DFT results

CoAl [#221], uniaxial strain ⊥ (110), zero transverse strain by r2SCAN (remark: run without spin, though a magnetic state lies lower at the highest stress; past the first instability in r2SCAN) → shortest Al-Al distance (among the unstrained crystal's neighbours, at the highest stress) 2.82 Å, longest Al-Al distance (among the unstrained crystal's neighbours, at the highest stress) 3.18 Å